{"compound": "Ti5Se4", "space_group": "I4/m", "method": "LDA+SOC", "calculated band gap [eV]": 0.00}